Computed values

[GGA-PBE] ScFeGe (space group P31m, #157), Ru_Fe, 1 in 9: density of states within about 0.4 eV of the Fermi level = 0.868 states/eV per atom, spin polarisation near the Fermi level = -39.95 %, net spin moment of the cell = 14.72 μB, largest spin moment on one atom = 2.142 μB
[MACE-MPA-0 (machine-learned potential)] SiSSe, As substituting for Se in a sheet, 1 in 12: substitution energy = 1.2 eV
[GGA-PBEsol] half-Heusler YAuPb (110) surface, 4.8 Å film: surface energy = 1.1 J/m2
[RPBE] AlN (110) surface (space group F-43m, #216), 4.7 Å film: surface energy = 2.4 J/m2